DFT results

| formula | space group | system | functional | remark | result |
|---|---|---|---|---|---|
| NpS2 | P4/nmm | (0 0 1) facet, t_film = 22.4 Å | PBEsol | - | density of states within about 0.2 eV of the Fermi level 1.890 states/eV per atom; spin polarisation near the Fermi level 84.67 %; largest spin moment on one atom 3.550 μB |
| YbPdZn | - | (001)-oriented film, approx. thickness 8 Å, La instead of the outermost Yb | PBEsol | doubtful | density of states within about 0.2 eV of the Fermi level 1.309 states/eV per atom |
| MgMnP | P4/nmm | (1 0 0) facet, t_film = 7.4 Å | HSEsol | - | density of states within about 0.2 eV of the Fermi level 0.152 states/eV per atom; spin polarisation near the Fermi level -32.05 %; largest spin moment on one atom 3.838 μB |
| ScTi2Zn6 | P6/mmm | (10-10) facet, t_film = 19.1 Å | OFR2 | - | density of states within about 0.2 eV of the Fermi level 0.949 states/eV per atom |